Calculated properties

Crystal	Symmetry	Case	Theory	Remark	Result
clean (0001) surface of ruthenium	-	band of the bend of SiH bonded to three Ru (mixed with the antisymmetric stretch of H bonded to Ru and Si; symmetric stretch of H bonded to Ru and Si; the higher in wavenumber of 2 such; one mode per cell) at the reacting site before the step SiH3* → SiH2* + H* (earlier: SiH4 dissociates at its bond to H), 1.0 nm² surface cell	rev-vdW-DF2	such values missed their lab check in r2SCAN+rVV10; other bonds also changed, which the equation doesn't show	harmonic frequency ω 702 1/cm
low-cristobalite SiO2(101) (single-silanol coverage: 4.9 nm⁻²)	-	band of the antisymmetric Sn-O stretch of OH bonded to Sn (one mode per cell) at the reacting site before the step Sn-O-H* + HfCl4 → Sn-O-HfCl3* + HCl (earlier: SnCl4 binds at O-H and loses Cl as HCl, then H2O replaces the grafted group's Cl with OH, releasing HCl (three times)), 1.6 nm² surface cell	r²SCAN+rVV10	such values missed their lab check in r2SCAN+rVV10	harmonic frequency ω 602 1/cm; harmonic frequency with H replaced by D 586 1/cm
CuAu-I ordered In0.5Ga0.5As	P-4m2, No. 115	zinc on the gallium site complexed with a hydrogen interstitial defect, In and Ga in alternate (001) planes (the real alloy is mostly random), charge 0, Cs symmetry, local vibrational mode: the 3rd highest of 3, a bend or wag of H across its bond to As	PBEsol at r²SCAN's lattice	-	vibrational wavenumber in the harmonic approximation using a cell with 64 sites and a single k point 419 1/cm
GaP (gallium(III) phosphide)	-	phosphorus vacancy complexed with a hydrogen interstitial defect, charge +2, C3v symmetry, local vibrational mode: the 2nd highest of 2, a bend or wag of H across its bond to Ga, 2-fold degenerate	RPBE at r²SCAN's lattice	-	vibrational wavenumber in the harmonic approximation using a cell with 64 sites and a single k point 496 1/cm
hydroxylated α-Al2O3(0001) slab bearing 15.3 bridging OH per square nanometer of surface	-	band of the bend of CH bonded to two C (mixed with the C-C stretch of CH bonded to two C; the 2nd highest in wavenumber of 9 such; one mode per cell) at the reacting site after the step O-H* + SiPh(OMe)3 → O-SiPh(OMe)2* + MeOH, 1.4 nm² surface cell	r²SCAN+rVV10	such values missed their lab check in r2SCAN+rVV10; the product may have lower forms	harmonic frequency ω 1454 1/cm
monoclinic zirconium oxide	-	hafnium on the zirconium site complexed with silicon on the zirconium site, charge -1, C1 symmetry, local vibrational mode: the highest of 2, mainly a stretch of O-Si	PBEsol at r²SCAN's lattice	its lab check passed, but had no case like this	harmonic frequency ω 819 1/cm
β-Si3N4(0001) with 6.0 NH2/nm² and 6.0 NH/nm²	-	band of the rock of NH2 bonded to Si (mixed with the bend of NH bonded to two Si; the lower in wavenumber of 2 such; one mode per cell) at the reacting site before the step N-MoF5* + NH3 → N-MoF4(NH2)* + HF (earlier: MoF6 binds at N-H and loses F as HF; one surface proton had also moved), 1.5 nm² surface cell	DFT (PBEsol)	such values missed their lab check in r2SCAN+rVV10	harmonic frequency ω 782 1/cm
clean (111) surface of rhodium	-	band of the antisymmetric N-C stretch of CH3 bonded to N (mixed with the rock of CH3 bonded to N; the lower in wavenumber of 2 such; one mode per cell) at the reacting site before the step NMe2* + H* → HNMe2 (earlier: HNMe2 dissociates at a bond to H), 1.0 nm² surface cell	DFT (PBEsol)	such values missed their lab check in r2SCAN+rVV10	harmonic frequency ω 997 1/cm
otherwise H-covered Si(110)	-	band of the symmetric Si-Cl stretch of Cl bonded to Si (mixed with the Si-Si stretch of Si bonded to three Cl and Si; the higher in wavenumber of 2 such; one mode per cell) at the reacting site after the step SiCl4(g) → SiCl3* + Cl* (at two bonded surface atoms (bare Si and bare Si)), 1.3 nm² cell	r²SCAN+rVV10	the product may have lower forms	harmonic frequency ω 529 1/cm; harmonic frequency with H replaced by D 532 1/cm
bare Mo(110)	-	band of the C-C stretch of CH3 bonded to C (2 modes per cell) at the reacting site after the step ZnEt2 → ZnEt* + Et*, 1.1 nm² cell	r²SCAN+rVV10	such values missed their lab check in r2SCAN+rVV10; the product may have lower forms	ω_harm (intensity-weighted mean) 994 1/cm
bixbyite yttrium(III) oxide	-	yttrium vacancy complexed with a hydrogen interstitial defect, charge -2, C1 symmetry, local vibrational mode: the highest of 3 found about its light atoms, mainly a stretch of O-H	HSE06 at r²SCAN's lattice	-	harmonic frequency ω 3670 1/cm
cubic Sc2O3	Ia-3	F on O's site next to interstitial H, charge -1, C1 symmetry, local vibrational mode: the 3rd highest of 3	r2SCAN meta-GGA	-	harmonic frequency ω 933 1/cm; vibrational wavenumber in the harmonic approximation using a cell with 80 sites and a single k point 912 1/cm
hydroxylated h-La2O3(0001) (10.0 OH nm⁻²)	-	band of the bend of OH bonded to three La (mixed with the antisymmetric La-O stretch of OH bonded to three La; the 5th highest in wavenumber of 6 such; 6 modes per cell), 1.2 nm² surface cell	r²SCAN+rVV10	such values missed their lab check in r2SCAN+rVV10; one of several forms of this termination	ω_harm (intensity-weighted mean) 515 1/cm; harmonic frequency with H replaced by D 406 1/cm
clean (111) surface of aluminum	-	band of the C-H stretch of CH bonded to two C and Ru (5 modes per cell) at the reacting site after the step RuCp2 → Ru(C5H5)* + C5H5*, 1.1 nm² surface cell	r²SCAN+rVV10	such values missed their lab check in r2SCAN+rVV10; the product may have lower forms	ω_harm (intensity-weighted mean) 3229 1/cm; Morse-corrected vibrational frequency 3103 1/cm; harmonic frequency with H replaced by D 2403 1/cm
hydroxylated m-HfO2(-111) surface (OH coverage: 2.3 nm⁻² terminal, 2.3 nm⁻² bridging)	-	band of the bend of OH bonded to two Hf (one mode per cell) at the reacting site after the step OH* + MeSO3H → O3SMe* + H2O, 1.3 nm² surface cell	r²SCAN+rVV10	such values missed their lab check in r2SCAN+rVV10; the product may have lower forms	harmonic frequency ω 760 1/cm; harmonic frequency with H replaced by D 583 1/cm
bare W(110)	-	band of the symmetric W-C stretch of C bonded to O, Ru and three W (mixed with the Ru-C stretch of C bonded to O, Ru and three W; one mode per cell) at the reacting site after the step Ru(dmbd)(CO)3 → Ru(dmbd)(CO)2* + CO* (dmbd = 2,3-dimethylbutadiene), 1.1 nm² cell	r²SCAN+rVV10	such values missed their lab check in r2SCAN+rVV10; the product may have lower forms	harmonic frequency ω 613 1/cm; harmonic frequency with H replaced by D 611 1/cm